Simulation summary

Pt-Ag-Cd compound Pt<sub>3</sub>AgCd<sub>2</sub> (space group No. 123) by PET-OMAD-S (machine-learned potential) → elastic tensor component C<sub>44</sub> 71.89 GPa, Poisson's ratio (Voigt–Reuss–Hill average) 0.364, longitudinal wave speed c<sub>L</sub> in a polycrystal 3.844 km s⁻¹, isotropic aggregate V<sub>S</sub> 1.776 km s⁻¹, Debye characteristic temperature from elastic data 234.8 K
Ba<sub>4</sub>CdO<sub>5</sub> (barium cadmium oxide) (space group No. 87) by rSCAN → m<sub>e</sub>* 0.42 m_e
S2 Se1 Sn5 Te2 (space group No. 166) by PBEsol (remark: doubtful: it includes the strain energy of another functional's geometry) → heat of formation -0.46 eV per atom
MoSe2 (space group P-6m2) by rev-vdW-DF2 → theoretical min. direct gap 1.433 eV [measured: MoSe2 (2H, P63/mmc): smallest direct gap 1.6 eV]
YLu3Cu4C4 (space group Cmmm) by SevenNet-l3i5 (machine-learned potential) → isotropic aggregate V<sub>S</sub> 2.471 km s⁻¹, Debye characteristic temperature from elastic data 331.0 K
Sr-Cd compound SrCd<sub>5</sub> (space group No. 216) by r2SCAN → frequency of the lowest Γ-point optical mode (negative values denote imaginary frequencies) 41.21 cm-1
Ca1 Fe1 Ge1 O6 Sr1 (space group No. 216) by r2SCAN → cell volume per atom 11.0 Å3/atom
NpSbSe (space group P4/nmm) by r2SCAN → cell volume per atom 26.4 Å3/atom
Nb-Ag compound NbAg<sub>2</sub> (space group No. 191) by TPSS → theoretical VBM–CBM gap 0.00 eV
Y<sub>6</sub>FeAs<sub>2</sub> (yttrium iron arsenide) (space group No. 189) by MACE-MPA-0 (machine-learned potential) → cell volume per atom 24.4 Å3/atom
W-Mn-Pt-Ni compound W<sub>2</sub>MnPtNi<sub>2</sub> (space group No. 99), -0.8% (100) biaxial strain by HSE06 → net magnetization 0.00 Bohr magnetons per atom
Lu-Ru-Zn compound LuRuZn<sub>4</sub> (space group No. 216) by revTPSS → theoretical VBM–CBM gap 0.00 eV
MoCo<sub>3</sub>Si<sub>4</sub> (molybdenum cobalt silicide) (space group No. 146) by r2SCAN → cell volume per atom 11.8 Å3/atom
Bi1 O1 P1 Sr4 (space group No. 107) by PBE0 → theoretical VBM–CBM gap 2.39 eV
TaN (tantalum nitride) (space group No. 194), at 1.5 GPa by HSE06 → theoretical VBM–CBM gap 0.00 eV [measured: TaN (ε, hexagonal, P-62m) at ambient pressure: band gap 0 eV (a metal, no gap)]
SrSbAsO6 (space group P-31m) by LDA (remark: doubtful: it includes the strain energy of another functional's geometry) → heat of formation -2.00 eV per atom
As3 Pb1 Pd4 Sr2 (space group No. 115) by rSCAN → theoretical VBM–CBM gap 0.00 eV
C<sub>5</sub>H<sub>7</sub>N<sub>3</sub>O<sub>3</sub> (space group No. 14), at 2 GPa by DD-RSH-CAM → theoretical min. direct gap 4.889 eV
Mn3WO8 (space group P2) by PBEsol (remark: not the ground state) → cell volume per atom 10.0 Å3/atom
MnVSe<sub>3</sub> (manganese vanadium selenide) (space group No. 11), +1.5% (001) biaxial strain by HSE12s → maximum atom-resolved spin moment 4.257 Bohr magnetons
ScTi<sub>3</sub>N<sub>4</sub> (scandium titanium nitride) (space group No. 194) by PBEsol → frequency of the lowest Γ-point optical mode (negative values denote imaginary frequencies) 88.35 cm-1
CoNi2Ga (space group P4/mmm), -3% biaxial strain in the (001) plane by AM05 → DOS near E<sub>F</sub> (about ±0.2 eV) 1.086 states/eV per atom, mean magnitude of the group velocity on the Fermi surface 2.203 10⁵ m/s, spin polarization near the Fermi level -48.62 %, maximum atom-resolved spin moment 1.038 Bohr magnetons, strain energy 16.90 meV/atom, ⟨σ<sub>∥</sub>⟩ (tension positive) -8.540 GPa
GaAl<sub>5</sub>P<sub>6</sub> (gallium aluminum phosphide) (space group No. 157), uniaxial strain ∥ [11-20]: +0.5% by GLLB-SC → theoretical min. direct gap 3.288 eV
Ti-V-W compound TiV<sub>2</sub>W (space group No. 71), ε<sub>biax</sub> = -3% in the (100) plane, all other strains zero by HSE12s → DOS near E<sub>F</sub> (about ±0.2 eV) 1.058 states/eV per atom, mean magnitude of the group velocity on the Fermi surface 3.733 10⁵ m/s, strain energy 38.04 meV/atom, ⟨σ<sub>∥</sub>⟩ (tension positive) -14.56 GPa